DFT results

compound & system & functional & remark & E$_B$(Hf 4f7/2) (adsorbate-free surface E$_{vac}$ = 0, calibrated to one experimental line) [eV] \\
\hline
hydroxyl-covered monoclinic HfO$_2$($\bar{1}$11) with OH densities of 2.3 nm⁻² (terminal) and 2.3 nm⁻² (bridging) & surface Hf atom (bonded to 6 O, and to N of the adsorbate; 1.4 Å below the adsorbate-free surface's top heavy atom; one of 2 alike) beside reacted W(NtBu)2(NMe2)2 (turned into C12H31N4OW (with OH from the slab, on Hf and O)), coverage 0.57 per nm² & r²SCAN ΔSCF on r²SCAN+rVV10 geometries & its lab check passed, but had no case like this; its calibration, in a metal, may not carry over; other products may be lower; less sure for a transition metal in a compound & 21.37 \\